Crystal  Space group  Method  Result
NiCu2Zn  P4/mmm  r2SCAN  shear elastic modulus 71 GPa; Young's modulus 186 GPa
La2H4Se  R-3m  r2SCAN  bulk modulus 72 GPa